DFT results

At the r2SCAN meta-GGA level, ordered Ga0.2Al0.8Sb in R3m shows a lowest ω_opt(Γ) (< 0 if imaginary) of 37.20 cm^-1, a Tr(κ_L)/3 at 300 K of 38.41 W m-1 K-1, a phonon thermal conductivity κ_ph in the plane normal to c at 300 K of 43.22 W m-1 K-1 and a κ_l,avg (300 K, no isotope scattering) of 39.49 W m-1 K-1.
According to r2SCAN meta-GGA, ZnZr5 in P-62m (under +2.25% shear between [1-100] and [11-20]) has a lowest ω_opt(Γ) (< 0 if imaginary) of 69.65 cm^-1.